Computed values

Ru (P63/mmc), I1 stacking fault on (0001), under 2% compressive biaxial strain in the plane / LDA on r2SCAN geometries (remark: not checked against measurements) / fault energy per unit area 334 mJ/m²
cubic elemental silicon (Fd3̄m), extrinsic (extra-plane) stacking fault on (111) / PBEsol on r2SCAN geometries (remark: not checked against measurements) / fault energy per unit area 19.4 mJ/m²
cubic ruthenium monosilicide (Pm3̄m), (112) antiphase boundary, with a shift of 1/2[11-1], after sliding sideways from the ideal structure / RPBE on r2SCAN geometries (remark: the same calculation in r2SCAN missed its lab check) / fault energy per unit area 856 mJ/m²
hexagonal carborundum (P6₃mc), (0001) 1SSF(4,2), 6H polytype, Zhdanov numbers counted towards the Si face, with 10×10²⁰ free electrons per cm³ / LDA on r2SCAN geometries (remark: not checked against measurements) / fault energy per unit area -22.9 mJ/m²
cubic indium monophosphide (F4̄3m), intrinsic stacking fault (ISF) on (111), with 10×10²⁰ free electrons per cm³ / HSE06 on r2SCAN geometries (remark: not checked against measurements; the cell has little or no gap) / fault energy per unit area 20.1 mJ/m²
cubic metallic rhodium (Fm3̄m), coherent (111) twin boundary / LDA on r2SCAN geometries (remark: not checked against measurements) / fault energy per unit area 112 mJ/m²
cubic germanium (Fd3̄m), coherent (111) twin boundary, under 3% tensile strain along the plane's normal, counting the work against that constant stress / LDA on r2SCAN geometries (remark: not checked against measurements) / fault energy per unit area 30.2 mJ/m²
cubic zinc(II) sulfide (F4̄3m), coherent (111) twin boundary, a rotation twin / r²SCAN (remark: not checked against measurements) / fault energy per unit area 5.9 mJ/m² / unrelaxed fault energy 6.0 mJ/m²
cubic gallium monoarsenide (F4̄3m), extrinsic (extra-plane) stacking fault on (111) / PBEsol on r2SCAN geometries (remark: not checked against measurements) / fault energy per unit area 46.2 mJ/m²
tetragonal titanium monoaluminide (P4/mmm), complex stacking fault (combined antiphase boundary and intrinsic stacking fault) on (111), with a shift of 1/6[-211] / PBEsol on r2SCAN geometries (remark: the same calculation in r2SCAN missed its lab check) / fault energy per unit area 346 mJ/m²
hexagonal gallium mononitride (P6₃mc), prism-plane stacking fault with (112̄0) fault plane, with a shift of 1/2[1-101] / r²SCAN (remark: not checked against measurements) / fault energy per unit area 1021 mJ/m²
cubic scandium trialuminide (Pm3̄m), complex stacking fault (combined antiphase boundary and intrinsic stacking fault) on (111), with a shift of 1/6[11-2] / LDA on r2SCAN geometries (remark: the same calculation in r2SCAN missed its lab check) / fault energy per unit area 569 mJ/m²
intrinsic (111) fault in a sphalerite-structure ZnSe₀.₂₅S₀.₇₅ random alloy, without segregation / PBEsol on r2SCAN geometries (remark: the same calculation in r2SCAN missed its lab check) / stacking fault energy 13.9 mJ/m²
cubic boron nitride (F4̄3m), intrinsic stacking fault (ISF) on (111), under 2% tensile biaxial strain in the plane / HSE06 on r2SCAN geometries (remark: not checked against measurements) / fault energy per unit area 260 mJ/m²
ZnO (P63mc), I2 stacking fault on (0001), with 10×10²⁰ free holes per cm³ / r²SCAN (remark: not checked against measurements) / fault energy per unit area 67.2 mJ/m²
cubic gallium(III) antimonide (F4̄3m), (110) antiphase boundary, with 2×10²⁰ free electrons per cm³ / HSE06 on r2SCAN geometries (remark: not checked against measurements; the cell has little or no gap) / fault energy per unit area 209 mJ/m²